Computed values

Calculations on PbGa2PaBr8 (P2/m) with HSE06 yield a calculated Eg^dir of 2.98 eV.